LaF3 (P63/mmc) by r2SCAN meta-GGA => formation energy -4.49 eV/atom; vs experimental value: LaF3 (hexagonal, P-3c1): formation enthalpy = -4.405 eV/atom (298 K)
InAt (Cmcm) by r2SCAN+rVV10 => formation energy -0.39 eV/atom
PaSeSBr (P3m1) by r2SCAN+rVV10 => formation energy -1.52 eV/atom
Pm6TeO12 (R-3) by r2SCAN meta-GGA => formation energy -3.26 eV/atom